DFT results

crystal & space group & functional & remark & result \\
\hline
La$_2$Cu$_2$O$_2$TeS & P4mm & r²SCAN & - & atomic volume 18.7 Å³ per atom \\
Fr$_2$YbCl$_4$ & I4/mmm & r2SCAN+rVV10 & - & ab-plane hole mass 36 m_e \\
Ag$_5$PS$_4$Br$_2$ & Amm2 & r²SCAN & - & average Bader volume of Ag 20.7 Å³; average Bader volume of P 11.0 Å³; average Bader volume of S 24.0 Å³; average Bader volume of Br 29.9 Å³ \\
C$_{12}$H$_{14}$Cl$_2$N$_2$OS & P$\bar{1}$ & r2SCAN+rVV10 shifted to the HSE06 gap & - & index of refraction at 589 nm along a principal axis tilted 40° from a 1.65; index of refraction at 589 nm for light polarized 17° from the c-axis 1.87; refractive index at 589 nm in a direction 33° from the b axis 1.93 \\
Y$_2$TiPt$_4$Ga$_3$ & P$\bar{4}$m2 & r²SCAN & - & saturation magnetization 0.025 T; spin polarization at the Fermi level 6 % \\
Ba$_2$Co$_2$F$_{11}$ & P3$_2$ & r2SCAN+U & - & spin splitting between the valence band edges 0.15 eV; energy separation between the spin-up and spin-down conduction band minima 0.38 eV \\
Sc$_6$Ge$_2$PS$_3$ & C2/m & r²SCAN & - & scandium 3d density of states at the Fermi energy per eV per scandium atom 0.31; germanium 4s density of states at the Fermi energy per eV per germanium atom 0.001; germanium 4p density of states at the Fermi energy per eV per germanium atom 0.14; phosphorus 3p density of states at the Fermi energy per eV per phosphorus atom 0.046; sulfur 3p density of states at the Fermi energy per eV per sulfur atom 0.042 \\
Rb3Cu3As2 & R-3m & r2SCAN+rVV10 shifted to the HSE06 gap & - & real part of the refractive index at 589 nm with the electric field perpendicular to c 3.28; refractive index along the c axis at 589 nm 2.82 \\
MoRh$_2$Cu & I4/mmm & r²SCAN & - & Im ε$_{inter}$ at ħω = 3 eV 42; Im ε$_{inter}$ at ħω = 5 eV 7.8 \\
Cs$_4$CuSb$_2$Cl$_{12}$ & C2/m & r2SCAN+U+rVV10 & - & Sb NQCC (absolute value) 97.6 MHz; highest pure quadrupole resonance frequency of antimony 28.4 MHz \\
Cu2GaBS4 & I-4 & r²SCAN & - & C16 -1.0 GPa \\
Pb7V4O8F18 & P21/c & r2SCAN shifted to the HSE06 gap & - & index of refraction along b at a wavelength of 589 nm 1.97; index of refraction at 589 nm for light polarized 12° from the c-axis 2.04; index of refraction at 589 nm along a principal axis tilted 42° from a 2.11 \\
Sc$_6$TiS$_8$ & Fm$\bar{3}$m & r²SCAN & metallic, and in good metals electrons carry most of the heat & Pugh's ratio B/G 1.62; longitudinal sound velocity 7.12 km s⁻¹; shear wave velocity 4.14 km s⁻¹; average sound velocity 4.60 km s⁻¹; Debye temperature 518 K; minimum lattice contribution to the thermal conductivity 1.2 W/mK \\
CrNi2Pd & P4/mmm & r²SCAN & - & ΔE$_f$ 0.01 eV atom⁻¹ \\
Ce5AcN6 & C2/m & r²SCAN & - & ΔE$_f$ -1.61 eV atom⁻¹ \\
Hf$_2$WFe$_5$B$_2$ & P4/mbm & r²SCAN & - & hafnium 5d density of states at the Fermi energy per eV per hafnium atom 0.051; tungsten 5d density of states at the Fermi energy per eV per tungsten atom 0.039; iron 3d density of states at the Fermi energy per eV per iron atom 0.12; boron 2p density of states at the Fermi energy per eV per boron atom 0.022 \\